First-principles data

the reaction C2H5* → CH3* + CH2* on Sc/Si-terminated ScSi(010) (axes c < a < b) was studied in harmonic transition-state theory on rev-vdW-DF2 (remark: this method missed its lab check on barriers; the program warned about an electronic state), where its log10 of the backward rate constant in s⁻¹ (300 °C, per site at unit coverages) equals 0.0.
Within r²SCAN, SiC (space group P6₃mc, no. 186) (4H, uniaxial tensile stress along [101̄1]) (remark: not checked against measurements) is found to have an engineering tensile strain at the peak stress of 19.1 %.
Within ωB97M-V/SMD//B3LYP-D4, the aqueous cleavage of the Si-H bond of Si(OSiH3)(SiH3)(OH)-H (a cluster model of silicon with oxygen) by OH⁻ (extra explicit waters: 3, etchant: 1 M, mechanism: associative, path: alternative to the lowest found) (remark: this method missed its lab check) is found to have a Gibbs energy barrier at 25 °C (largest rise from the reactants or any minimum reached first) of 45.0 kJ/mol.
the gas-phase dissociative ionization e⁻ + GeCl4(NMe3) → GeCl4⁺ + NMe3 + 2 e⁻ was studied in PBE0-D3(BJ)//ωB97X-D3(BJ) (remark: not checked against measurements), where its thermochemical threshold energy at 0 K equals 11.38 eV.
Within LAK on r2SCAN geometries, InAs (F-43m) with Si on 1.56% of the As sites (2.8×10²⁰ cm⁻³) (periodic array of neutral dopants, at the undoped r2SCAN+rVV10 lattice, no spin-orbit coupling) (remark: the same calculation in HSE06 missed its lab check) is found to have a theoretical change in the band gap on doping (between the host-like band edges) of -0.017 eV.
one hafnium atom incorporated on the cobalt sublattice of CoSi₂ at 3.8 Å below the silicon-terminated (111) face (optimized geometry has Hf off its nominal site) was studied in BEEF-vdW on rescaled rev-vdW-DF2 geometries (remark: the same calculation in rev-vdW-DF2 missed its lab check on pure metals; the thin clean slab is slightly more stable with its upper planes slid; a host atom moved far off its site), where its substitution energy (Hf taken from solid Hf, Co returned to ferromagnetic solid Co) equals 1.88 eV.
Within ωB97M-V/SMD//B3LYP-D4 with 12 explicit outer waters plus a DLPNO-CCSD(T) correction found without them, the formation of [Sb(HPO₄)(OH)₂(H₂O)]⁻ from aqueous [Sb(H₂PO₄)(OH)₂(H₂O)₂] with release of H₂O and H⁺ (ligand, in any protonation state: phosphate) (remark: the same calculation in ωB97M-V/SMD missed its lab check; the method's mean absolute error on like measurements is 1.9 log units) is found to have a pKa at 25 °C of -0.2.
An O atom (bonded to 3 In; 3.33 Å from the defect) at an O vacancy (charge +2; the missing O was bonded to 4 In; nearest metals In at 2.5 Å, In at 2.6 Å, In at 2.6 Å, In at 2.8 Å and In at 3.3 Å) in a-In₂O₃ was studied in LAK on r2SCAN geometries (remark: such values missed their lab check; a learned potential made the glass), where its quadrupole coupling C_Q of ¹⁷O equals 3.78 MHz.
Within HSE06 ΔSCF on r2SCAN+rVV10 geometries, an N atom (in C4H12N2Sn; bonded to 2 C and Sn; N-C 1.45 Å, N-Sn 2.02 Å) of reacted Sn(NMe2)4 (split into C4H12Cl2N2Sn (with Cl2 from the slab, with no bond to the surface) and 2 × C2H6N (on Si)) on Si(100)-(2×1):Cl with Cl–Si–Si–Cl dimers (adsorbate coverage of 0.85 per nm²) (remark: its lab check passed, but had no case like this; other products may be lower) is found to have a core-level N 1s binding energy (from the vacuum level of the adsorbate-free surface, calibrated to one measured line) of 403.42 eV.
An O atom (bonded to 3 Ga; 3.22 Å from the defect) at an O vacancy (charge +2; the missing O was bonded to 3 Ga; nearest metals Ga at 1.9 Å, Ga at 2.0 Å, Ga at 2.1 Å, Ga at 2.7 Å and Ga at 2.9 Å) in a-Ga₂O₃ was studied in r²SCAN (remark: not checked against measurements; a learned potential made the glass; without the cell's charged background, about 0.2 eV higher per unit of positive charge; with the core hole its sign may differ), where its initial-state O 1s binding-energy shift (relative to its element's mean in the defect-free film) equals 0.05 eV and its initial-state O 1s binding-energy shift (relative to the same atom without the defect) equals 0.06 eV.
Within rev-vdW-DF2, CH₃CCH* dissociation to CH₃CC* + H* at the (111) surface of rhodium is found to have a C-H distance in the transition state (breaking bond) of 1.60 Å, a magnitude of the transition state's imaginary frequency (rigid slab) of 881 cm-1, a net Bader charge on the adsorbate in the transition state of -0.37 e and a zero-point correction to the forward barrier of -0.16 eV.
Sb solute substituting for Al at the edge dislocation with Burgers vector 1/2⟨110⟩ in Al (space group Fm3̄m, no. 225) (Burgers vector b = 1/2⟨110⟩, ξ = ⟨112⟩, glide on (111), linear defect density of 1 per 9.8 Å) was studied in RPBE on PBEsol geometries (remark: the same calculation in r2SCAN missed its lab check), where its binding energy to the dislocation (positive if they attract) equals 0.56 eV.